When Ge2Sc3SbSe4Te4 (space group #21) is calculated with PET-OMat-S (machine-learned potential) (remark: doubtful: the cell and its end members may not have kept one structure), the mixing energy relative to GeSc2Se2Te2 and GeSb2Se2Te2 in the I-4m2 structure is 12.41 meV atom⁻¹.